DFT results

Compound, Symmetry, Case, Functional, Surface energy [J/m²]
PdCu3, P63/mmc, "(0001) surface, 8.4 Å film", DFT (r2SCAN), 1.55